Computed values

With r²SCAN+rVV10, we obtain for O/Pt(111) with 5.0 O atoms nm⁻² adsorbed on the originally clean surface (simulation cell with a 0.80 nm² cross-section parallel to the surface) (remark: from a provisional projection; r2SCAN+rVV10's magnetism here may be an artefact) an avg. O-Pt ICOHP (fcc hollow, added O bonded to 3 Pt) of -3.16 eV and an average O-Pt bond order (ICOBI) for added O at an fcc hollow site bonded to 3 Pt of 0.42.